Q: What does Boltzmann equation in r2SCAN give for Ca3Ga2P4 in C2/c?
A: The relative coherence contribution to the lattice thermal conductivity at 300 K (BTE, r2SCAN) is 13.49 %, the lattice thermal conductivity anisotropy ratio κ_max/κ_min at 300 K (BTE, r2SCAN) is 1.31, the lowest directional κ_L at 300 K (r2SCAN, phonon BTE) is 1.78 W m⁻¹ K⁻¹, the mean phonon Γ/ω at 300 K (r2SCAN BTE) is 2.82 % and the r2SCAN direction-averaged lattice thermal conductivity κ_L at 300 K is 2.12 W m⁻¹ K⁻¹.

Task: estimate the strained cells' stresses (r2SCAN+rVV10) result for BaCuScTe3 in Cmcm.
Answer: longitudinal elastic constant supplied to AMSET 79 GPa

Task: estimate the perturbation theory (r2SCAN) result for cesium nitrate in Pmmn.
Answer: ion-clamped dielectric constant passed to AMSET 2.5

Task: estimate the r2SCAN+rVV10 result for Ba2Sn2Bi in Immm.
Answer: shear modulus of elasticity 19 GPa and Young's modulus 48 GPa

Q: What does r²SCAN give for La3Mg4Si4 in Immm?
A: The magnetic moment per atom is 0.1 μB per atom.

Task: estimate the r²SCAN result for La3PTe2 in C2/m.
Answer: magnetic moment per atom 0.0 μB per atom

Task: estimate the r²SCAN result for Zr5CdIn3 in P6_3/mcm.
Answer: heat of formation -0.3 eV atom⁻¹

Q: What does r²SCAN give for Co2Si in Pnma?
A: The heat of formation is -0.3 eV atom⁻¹.
As measured, Co2Si (Pnma) has a formation enthalpy of -27.6 kcal/mol (Co2Si type, orthorhombic).

Task: estimate the r²SCAN result for Sc5Rh2In4 in Pbam.
Answer: heat of formation -0.8 eV atom⁻¹

Task: estimate the r2SCAN+U result for the (2-1-11) facet of NaNiIO6 in P312 (no spin) (remark: may be polar).
Answer: surface energy 1.1 J m-2

Q: What does Boltzmann equation in the hybrid HSE06 give for Ca4ZnO5 in I4?
A: The mean relative phonon linewidth at 300 K (BTE, HSE06) is 13.53 %.

Task: estimate the r2SCANh result for CdInAsS in R3m.
Answer: heat of formation -0.6 eV atom⁻¹

Task: estimate the r2SCAN+rVV10 result for the (110) facet of Ca3PN in Pm-3m.
Answer: surface energy 1.0 J m-2

Q: What does HSE06 give for InSbTe3 in R3m?
A: The calculated E_g^dir is 0.87 eV.

Task: estimate the HSE06 result for ordered Mg0.75Cd0.25S in Pmn2_1 (temperature: 300).
Answer: lattice thermal conductivity (LTC) along the highest-LTC direction, HSE06-BTE, 300 K 9.90 W m⁻¹ K⁻¹, directionally averaged lattice thermal conductivity κ_L of the isotopically pure crystal at 300 K from the HSE06 phonon BTE 9.57 W m⁻¹ K⁻¹, Γ_4ph/Γ_total of heat-carrying modes (300 K, BTE, HSE06) 9.0 %, phonon mean free path at 50% cumulative lattice thermal conductivity at 300 K (BTE, HSE06) 142.9 nm, lattice thermal conductivity along the a axis at 300 K from the Boltzmann transport equation with HSE06 9.66 W m⁻¹ K⁻¹ and phononic thermal conductivity κ_ph parallel to the crystallographic b axis at 300 K from the BTE at the HSE06 level 8.26 W m⁻¹ K⁻¹

Q: What does HSE06 give for rhombohedral BTO?
A: The calculated bandgap energy is 4.0 eV.
Experiment gives BaTiO3 (tetragonal perovskite) a band gap of 3.2 eV (approximate value).